Simulation summary

HSE06 hybrid DFT run on K2B2Se7 (space group P-1), neutral missing Se atom (v_{Se}) (site 3 of 4), 44-atom cell finished: calculated widest gap near the Fermi level = 2.728 eV, calculated gap between filled and empty levels = 2.728 eV
r2SCAN meta-GGA run on Ti4VN4 (space group I4/m), Mn incorporated on the vanadium sublattice (Mn_{V}), 1 in 4 (remark: doubtful: it includes the strain energy of another functional's geometry) finished: substitution energy = 1.12 eV
r2SCAN meta-GGA run on β-ZrSi, Mn incorporated on the Si sublattice (Mn_{Si}), 1 in 12 finished: substitution energy = 1.84 eV
DFT (PBEsol) run on MnFe4Ni5 (110) (space group P4/m), 3.9 Å film finished: calculated band gap = 0.00 eV
HSE06+D3(BJ) run on WTiMo2Se8 (space group Cm), S incorporated on the Se sublattice (S_{Se}) (site 4 of 8), 1 in 16 finished: density of states within about 0.4 eV of the Fermi level = 0.194 states/eV per atom
MACE-MPA-0 (machine-learned potential) run on arsenopyrite-type FeAsSe finished: formation energy = -0.32 eV per atom
r2SCAN meta-GGA run on BaMg2AuSi (space group I4mm), Zn incorporated on the Au sublattice (Zn_{Au}), 1 in 5 finished: lattice constant a = 4.584 Å, lattice constant c = 11.69 Å, mean distance from the doped site to its 5 nearest neighbours = 2.828 Å, change in volume per atom = 0.294 %
r2SCAN+rVV10 run on Y2MnGa3 (10-10) (space group P63/mmc), 9.5 Å film finished: density of states within about 0.2 eV of the Fermi level = 0.412 states/eV per atom, spin polarisation near the Fermi level = 4.70 %, largest spin moment on one atom = 3.887 μB
DFT-LDA run on HfTi2Te6 (space group P-31m) finished: density of states within about 0.4 eV of the Fermi level = 0.529 states/eV per atom
MACE-MPA-0+D3(BJ) (machine-learned potential) run on Cu3AgHg2Si2Se4Te4 (space group C2) finished: transverse speed of sound in a polycrystal = 1.482 km/s, elastic Debye temperature = 168.4 K
DFT (PBEsol) run on Hf4C3S (space group R-3m), neutral H in an interstitial position (H_{i}), 32-atom cell finished: density of states within about 0.4 eV of the Fermi level = 0.248 states/eV per atom
DFT (PBEsol) run on TiCu3O4 (space group Cm) finished: formation energy = -1.38 eV per atom
DFT (PBEsol) run on Y2PdGa (110) (space group P4/mmm), 12.4 Å film finished: work function = 3.46 eV
DFT (PBEsol) run on ScCuIn (space group P63/mmc) finished: formation energy = -0.36 eV per atom
DFT (PBEsol) run on RhCo2Al4 (space group R-3m) finished: bulk modulus = 161 GPa
r2SCAN+D3(BJ) run on BaPbI (space group R-3m), 2D sheet, 1 layer finished: calculated band gap = 0.00 eV